compound	space group	system	functional	formation energy [eV]
InAl3PAs3	P3m1	neutral As vacancy (site 4 of 6), 48-atom cell, from the pure elements	PBEsol	3.8